First-principles data

According to r2SCAN+rVV10, Cu2CdSnTe4 (I-42m, no. 121) has a field gradient Vzz (Sn) of -1.04 ×10²¹ V/m², a field gradient's asymmetry (Sn) of 0.00, a field gradient Vzz (Te) of 37.8 ×10²¹ V/m² and a field gradient's asymmetry (Te) of 0.34.